At the LAK level, Ag3SbSe3 (space group R3c) shows a hole mass (harmonic mean over directions) of 0.444 m_e.
At the LDA level, a sheet of BN (space group P-6m2) (2 layers) shows a hole mass (harmonic mean over directions) of 1.331 m_e.